Simulation summary

Within r²SCAN+rVV10//rev-vdW-DF2, Ru(C6H6)(chd) adsorbed on Ru(10-15) precovered with 5.9 NH per nm² (1.69 nm² cell, chd: 1,3-cyclohexadiene) (remark: the same calculation in rev-vdW-DF2 missed its lab check on clean surfaces; the layer rearranges into a higher form than its reference, and a lower one may exist; an adsorbate's ring lies on the surface, and has nearly left its metal; an adsorbed state may be short-lived; the search may have missed a lower arrangement of the layer) is found to have a weakening of adsorption relative to the clean surface (positive if weaker) of 2.25 eV.

Ta substituting for Si at the Si core of a 90° Shockley partial in silicon carbide (F-43m, cubic) (Burgers vector 1/6⟨112⟩, line along ⟨110⟩, glide plane (111), core structure: glide set, with the double-period reconstruction, one defect per 12.3 Å of line) was studied in HSE06 on r²SCAN geometries (remark: the same calculation in r2SCAN missed its lab check in Si), where its segregation energy to the dislocation with E$_F$ at VBM + 0.64 eV, sign chosen so that positive means attraction equals 0.88 eV and its segregation energy to the dislocation with E$_F$ at VBM + 2.23 eV, sign chosen so that positive means attraction equals 1.10 eV.

Within RPBE on r²SCAN+rVV10 geometries, a short-circuited RuO$_2$(100)/Hf$_{0.5}$Zr$_{0.5}$O$_2$(001)/RuO$_2$(100) capacitor with a polar Pca2_1 film and O-terminated electrodes (8 cation planes thick, ordered alloy, rutile RuO2 strained to fit the film, abrupt single-domain model, polarization counted from cubic fluorite, with 1/2 O removed and 1/2 F added for each outermost cation at its top interface) (remark: not checked against measurements; an electrode reconstructed; sensitive to spin; such voltages were far off in lab checks, mostly with the wrong sign) is found to have a built-in voltage V$_{bi}$ (top minus bottom electron barrier, D = 0) of -0.16 V.

A Ge-on-Cd substitution (Ge$_\text{Cd}$) in cadmium telluride (spin magnetic moments of 0 and 1 μB in charge states +2 and +1, respectively) was studied in HISS (remark: this method missed its lab check), where its E(2+/+) - E$_{VBM}$ equals 0.70 eV and its E$_{CBM}$ - E(2+/+) equals 1.15 eV.

Sc:ZrO$_2$, monoclinic P21/c, with Sc on 6.25% of cation sites, compensating V_O on 1.56% and uncompensated V_O on 3.12% of O sites (σ = 0, single SQS configuration, Zr$_{30}$Sc$_2$O$_{61}$) was studied in GGA-PBEsol (remark: not checked against measurements), where its energy relative to the polar orthorhombic Pca2_1 phase equals -42.1 meV per formula unit.

Within DD-PBE0 on HSE06 geometries, a Ge-on-Al substitution neighboring an Y-on-Al substitution (Ge$_\text{Al}$–Y$_\text{Al}$) in aluminum nitride (charge 0, spin 1/2, about C1 symmetry, nucleus: N with 3 Al at 1.87 to 1.91 Å and 1 Ge at 1.96 Å, 1.96 Å from the atom with the most spin) (remark: this charge is never the stable one) is found to have an isotropic hyperfine parameter A$_{iso}$ of ¹⁴N of 55.1 MHz, a ¹⁴N anisotropic hyperfine constant b (A∥ = a + 2b) of 4.54 MHz, a ¹⁴N nuclear quadrupole coupling constant of 1.63 MHz and a Voronoi spin population of the atom of 0.109 electrons.

Within PW6B95-D3(BJ)//ωB97X-D3(BJ), the protonolysis reaction Hf(OH)$_3$F(g) + H$_2$O(g) → Hf(OH)$_4$(g) + HF(g) (remark: the same calculation in ωB97M-V missed its lab check on transition metals' reaction enthalpies) is found to have a 298 K reaction enthalpy of 55.2 kJ mol⁻¹.

Within r²SCAN, the bound vacancy–chlorine pair in hafnium (P6$_3$/mmc, hexagonal) (Cl at a site neighboring 5 Hf) is found to have a d$_{min}$(Cl-Hf) of 2.47 angstrom and a Cl–vacancy distance (vacancy on the nearest ideal Hf site) of 1.69 angstrom.

An ordered monolayer of the carboxylic acid C12H24O2 (R-COOH → RCOO* + ½ H2, R = undecyl) on bare Ir(111) (5.24 molecules per nm², 1 per cell) was studied in optB88-vdW on rev-vdW-DF2 geometries (remark: not checked against measurements; noisy by about 0.05 eV), where its work function of the bare surface equals 5.77 eV.

Within binary-encounter-Bethe (BEB) theory on G0W0 levels//ωB97X-D3(BJ), gaseous YCl2(OMe) (name: dichloro(methoxo)yttrium) (remark: not checked against measurements) is found to have a peak total electron-impact ionisation cross-section of 16.2 Å² and an electron energy at the peak of the ionisation cross section of 72 eV.

Within HISS, chlorine substituting for oxygen in amorphous gallium zinc oxide with Ga:Zn = 2:1 (taking the place of an O originally bonded to Ga 1.94 Å, Zn 1.97 Å, Zn 1.98 Å, Ga 2.13 Å, μ$_e$ at the conduction band minimum, reservoirs ½Cl$_2$ and ½O$_2$) (remark: a learned potential made the glass; not checked against measurements; one site in one model) is found to have an E$_{form}$, charge state +1 of 2.74 eV and an E$_{form}$, charge state -1 of 2.59 eV.

the oxidation of the Si–Ge bond in SiGe (modeled by the cluster SiH$_3$-GeH$_3$) by H$_2$O$_2$ combined with HCl in aqueous solution (3 additional explicit water molecules, 1 M preassociated etchant, single-step oxidation) was studied in r²SCAN-D4/SMD//B3LYP-D4 (remark: this method missed its lab check; the change with temperature is unreliable; ωB97M-V's barriers for Ge and SiGe are far above those from measured etch rates), where its decadic logarithm of the Eyring–Polanyi rate per bond in s⁻¹ at 80 °C with the pre-formed etchant complex at 1 mol dm⁻³ equals -2.9.